First-principles data

Crystal & Symmetry & Case & Method & Remark & Result \\
\hline
VTi7 & P-6m2 & under biaxial strain of +2% in the (0001) plane & DFT (PBEsol) & - & lattice strain perpendicular to the (0001) planes -2.200 % \\
Sn2GeSi3N8 & Pm & under biaxial strain of -2% in the (001) plane & MACE-MPA-0 (machine-learned potential) & - & average volume per atom 12.5 Å³/atom \\
Ba2TiTaO6 & P4/mmm & -2% biaxial strain in the (110) plane & DFT (PBE) & - & mean density of states in a window of roughly ±0.2 eV centred on E_F 0.243 states/eV per atom; E_strain 11.96 meV per atom; mean in-plane stress σ_∥ (positive = tensile) -7.279 GPa \\
NiCoO2 & R-3m & ε_[0001] = +0.75%, uniaxial & DFT (PBEsol) & - & mean density of states in a window of roughly ±0.2 eV centred on E_F 0.582 states/eV per atom; mean Fermi speed 1.495 10⁵ m/s; degree of spin polarisation around E_F -98.90 %; max. atomic spin moment m_s 2.302 μB; E_strain 0.156 meV per atom; axial stress under uniaxial loading (tensile positive) 1.177 GPa \\
B2 AuLu & Pm-3m & - & DFT (PBE) & - & elastic stiffness coefficient c44 40.47 GPa; Poisson's ratio from the Hill-averaged bulk and shear moduli 0.334; polycrystalline longitudinal sound velocity 3.193 km s⁻¹; polycrystalline shear wave velocity 1.596 km s⁻¹; θ_D^el 190.5 K \\
NiAs-type SnCu & P63/mmc & - & r2SCAN meta-GGA & without LO-TO splitting & highest-frequency Γ mode without LO–TO splitting 231 cm^-1 \\
NiPtFeW & P4mm & - & DFT (PBEsol) & - & mean density of states in a window of roughly ±0.2 eV centred on E_F 0.827 states/eV per atom; mean Fermi speed 3.218 10⁵ m/s; degree of spin polarisation around E_F -36.37 %; max. atomic spin moment m_s 2.800 μB \\
Zn3Hg5S7Se & P3m1 & under biaxial strain of -1% in the (11-20) plane & PET-MAD-S 1.6 (machine-learned potential) & - & E_strain 1.261 meV per atom; mean in-plane stress σ_∥ (positive = tensile) -0.843 GPa \\